Calculated properties

gas-phase dissociative electron attachment e⁻ + GaMe2(CF3) → GaMe(CF3)⁻ + CH3 | CCSD(T)//ωB97X-D3(BJ) (remark: not checked against measurements) | thermochemical reaction threshold ΔE(0 K): 1.36 eV
reaction Sb(SH)₃(g) + e⁻ → Sb(SH)₂⁺(g) + SH(g) + 2e⁻ | PBE0-D3(BJ)//ωB97X-D3(BJ) (remark: not checked against measurements) | thermochemical reaction threshold ΔE(0 K): 9.84 eV
gas-phase dissociative ionization e⁻ + HfCpH → HfCp⁺ + H + 2 e⁻ | CCSD(T)//ωB97X-D3(BJ) (remark: not checked against measurements; a ground state's spin is unsure; a structure keeps a stray imaginary mode) | thermochemical reaction threshold ΔE(0 K): 9.10 eV
electron-attachment-induced fragmentation of vapor-phase SiH(NH₂)₃ into Si(NH₂)₃⁻ and neutral H | CCSD(T)//ωB97X-D3(BJ) (remark: not checked against measurements) | thermochemical reaction threshold ΔE(0 K): 3.27 eV
the gas-phase ion-pair formation e⁻ + TaCl4(StBu) → TaCl4⁻ + StBu⁺ (rearranged) + e⁻ | r2SCAN-D4//ωB97X-D3(BJ) (remark: not checked against measurements; a ground state's spin is unsure) | thermochemical reaction threshold ΔE(0 K): 7.33 eV
gas-phase dissociative electron attachment e⁻ + Sn(OH)(dmamp) → Sn(dmamp) + OH⁻, dmamp: 1-dimethylamino-2-methyl-2-propoxo | B2GP-PLYP-D3(BJ)//ωB97X-D3(BJ) (remark: not checked against measurements) | thermochemical reaction threshold ΔE(0 K): 2.44 eV
gas-phase dissociative ionization e⁻ + SiMe2 → SiMe⁺ + CH3 + 2 e⁻ | ωB97M-V//ωB97X-D3(BJ) (remark: not checked against measurements) | thermochemical reaction threshold ΔE(0 K): 10.01 eV
the gas-phase dissociative ionization e⁻ + AlH(OH)2 → Al(OH)2 + H⁺ + 2 e⁻ | r2SCAN-D4//ωB97X-D3(BJ) (remark: not checked against measurements) | thermochemical reaction threshold ΔE(0 K): 17.07 eV
gas-phase ion-pair dissociation e⁻ + GaFCl → GaF⁺ + Cl⁻ + e⁻ | r2SCAN-D4//ωB97X-D3(BJ) (remark: not checked against measurements) | thermochemical reaction threshold ΔE(0 K): 8.99 eV
dissociative ionization of gaseous Mo(NH₂)₃ by electron impact to give Mo(NH₂)₂ + NH₂⁺ + 2 e⁻ | ωB97M-V//ωB97X-D3(BJ) (remark: not checked against measurements) | thermochemical reaction threshold ΔE(0 K): 14.71 eV
the gas-phase dissociative ionization e⁻ + Ga(O)Me → GaO + CH3⁺ + 2 e⁻ | CCSD(T)//ωB97X-D3(BJ) (remark: not checked against measurements) | thermochemical reaction threshold ΔE(0 K): 12.78 eV
gas-phase dissociative ionization e⁻ + ZrCpF → ZrF + Cp⁺ + 2 e⁻ | r2SCAN-D4//ωB97X-D3(BJ) (remark: not checked against measurements; a ground state's spin is unsure) | thermochemical reaction threshold ΔE(0 K): 12.86 eV
process e⁻ + Fe(CO)₂(NO) → Fe(CO)(NO)⁻ + CO (DEA, gas phase) | B2GP-PLYP-D3(BJ)//ωB97X-D3(BJ) (remark: not checked against measurements) | thermochemical reaction threshold ΔE(0 K): -0.14 eV
C₂F₅⁺ + Br + 2e⁻ channel in electron ionization of gaseous C₂F₅Br, parent molecule: bromopentafluoroethane | PBE0-D3(BJ)//ωB97X-D3(BJ) | thermochemical reaction threshold ΔE(0 K): 12.12 eV
the gas-phase dissociative ionization e⁻ + SnH(OMe) → Sn(OMe)⁺ + H + 2 e⁻ | B2GP-PLYP-D3(BJ)//ωB97X-D3(BJ) (remark: not checked against measurements) | thermochemical reaction threshold ΔE(0 K): 8.92 eV
gas-phase dissociative ionization e⁻ + SeCl(NMe2) → SeCl + NMe2⁺ + 2 e⁻ | r2SCAN-D4//ωB97X-D3(BJ) (remark: not checked against measurements; a ground state's spin is unsure; the ion is taken intact, though it has a lower isomer) | thermochemical reaction threshold ΔE(0 K): 10.79 eV